Calculated properties

Task: estimate the ωB97M-V/SMD//B3LYP-D4 with no outer waters result for [Cd(C2H5O7P2)(H2O)4]- (solvent: water) (octahedral, singlet, ligand bound by 2 phosphoryl O, protonated at alcohol O and phosphoryl O; ligand, in any protonation state: 1-hydroxyethane-1,1-diphosphonate).
Answer: IAO partial charge of Cd 1.58 e, intrinsic atomic orbital charge on the 1-hydroxyethane-1,1-diphosphonate ligand -2.62 e, mean IAO partial charge on the H₂O ligands 0.01 e and charge of the most positive hydrogen atom in the intrinsic atomic orbital basis 0.431 e